According to ωB97M-V//ωB97X-D3(BJ), gaseous TiCl3(NCO) (name: trichloro(isocyanato)titanium) (remark: not checked against measurements) has a vertical ionization energy of 11.40 eV, an adiabatic ionization energy of 10.94 eV, a vertical electron affinity of 2.45 eV, an adiabatic electron affinity of 3.11 eV and an anion vertical detachment energy of 3.65 eV.
At the PBE0-D3(BJ)//ωB97X-D3(BJ) level, gaseous BeI2 (name: beryllium diiodide) (remark: not checked against measurements) shows a vertical ionization energy of 9.56 eV, an adiabatic ionization energy of 9.60 eV, an adiabatic electron affinity of 0.81 eV and an anion vertical detachment energy of 1.75 eV.
According to ωB97M-V//ωB97X-D3(BJ), gaseous Ta(tBu)F4 (name: (tert-butyl)tetrafluorotantalum) (remark: not checked against measurements) has a vertical ionization energy of 10.19 eV, an adiabatic ionization energy of 8.72 eV, a vertical electron affinity of 0.45 eV, an adiabatic electron affinity of 1.04 eV and an anion vertical detachment energy of 1.94 eV.
According to B2GP-PLYP-D3(BJ)//ωB97X-D3(BJ), gaseous PO2I (name: iododioxophosphorus) (remark: not checked against measurements) has a vertical ionization energy of 10.85 eV, an adiabatic ionization energy of 10.61 eV, a vertical electron affinity of 0.95 eV, an adiabatic electron affinity of 2.36 eV and an anion vertical detachment energy of 3.33 eV.
According to r2SCAN-D4//ωB97X-D3(BJ), gaseous MoClBr4 (name: tetrabromochloromolybdenum) (remark: not checked against measurements) has a vertical ionization energy of 8.56 eV, a vertical electron affinity of 3.18 eV, an adiabatic electron affinity of 3.96 eV and an anion vertical detachment energy of 3.85 eV.
According to CCSD(T)//ωB97X-D3(BJ), gaseous IrCl (name: iridium monochloride) (remark: not checked against measurements; not a one-electron transition, so may not be a spectrum's first strong band) has a vertical ionization energy of 9.08 eV.
According to ωB97M-V//ωB97X-D3(BJ), gaseous Os(OH)4 (name: tetrahydroxoosmium) (remark: not checked against measurements; unsure, as CCSD(T) disagrees; a ground state's spin is unsure) has a vertical ionization energy of 9.17 eV.
According to r2SCAN-D4//ωB97X-D3(BJ), gaseous BHMe2 (name: dimethylborane) (remark: this method's mean absolute error is over its lab check's limit) has a vertical ionization energy of 10.83 eV.
According to CCSD(T)//ωB97X-D3(BJ), gaseous ZrCp(OH) (name: (cyclopentadienyl)(hydroxo)zirconium) (remark: not checked against measurements) has a vertical ionization energy of 5.89 eV, an adiabatic ionization energy of 5.86 eV and a vertical electron affinity of 0.21 eV.
At the CCSD(T)//ωB97X-D3(BJ) level, gaseous Cr(PF3) (name: (trifluorophosphine)chromium) (remark: not checked against measurements) shows a vertical ionization energy of 6.11 eV, an adiabatic ionization energy of 5.95 eV, a vertical electron affinity of 0.53 eV, an adiabatic electron affinity of 0.80 eV and an anion vertical detachment energy of 1.01 eV.
According to PBE0-D3(BJ)//ωB97X-D3(BJ), gaseous SiF2(NH2) (name: amidodifluorosilicon) (remark: not checked against measurements) has a vertical ionization energy of 8.99 eV, an adiabatic ionization energy of 7.65 eV, a vertical electron affinity of 0.81 eV, an adiabatic electron affinity of 1.57 eV and an anion vertical detachment energy of 2.42 eV.
At the B2GP-PLYP-D3(BJ)//ωB97X-D3(BJ) level, gaseous CH2OMe (name: methoxymethyl radical) (remark: not checked against measurements) shows a vertical ionization energy of 7.60 eV, an adiabatic electron affinity (the anion is rearranged) of 1.76 eV and an anion vertical detachment energy (the anion is rearranged) of 1.80 eV.
At the PBE0-D3(BJ)//ωB97X-D3(BJ) level, gaseous Al(OMe) (name: methoxoaluminium) (remark: not checked against measurements) shows a vertical ionization energy of 8.79 eV and an adiabatic ionization energy of 8.68 eV.
At the B2GP-PLYP-D3(BJ)//ωB97X-D3(BJ) level, gaseous SeO2Br (name: bromodioxoselenium) (remark: not checked against measurements) shows a vertical ionization energy of 11.45 eV, an adiabatic ionization energy (the cation is rearranged) of 8.96 eV, a vertical electron affinity of 3.94 eV, an adiabatic electron affinity of 4.51 eV and an anion vertical detachment energy of 4.68 eV.
According to r2SCAN-D4//ωB97X-D3(BJ), gaseous Al(CF3)2 (name: bis(trifluoromethyl)aluminium) (remark: not checked against measurements) has a vertical ionization energy of 9.01 eV, an adiabatic ionization energy (the cation is rearranged) of 5.25 eV, a vertical electron affinity of 1.85 eV, an adiabatic electron affinity of 2.39 eV and an anion vertical detachment energy of 2.77 eV.
According to PBE0-D3(BJ)//ωB97X-D3(BJ), gaseous V(NH2) (name: amidovanadium) (remark: not checked against measurements) has a vertical ionization energy of 6.65 eV, an adiabatic ionization energy of 6.63 eV, a vertical electron affinity of 0.42 eV, an adiabatic electron affinity of 0.44 eV and an anion vertical detachment energy of 0.46 eV.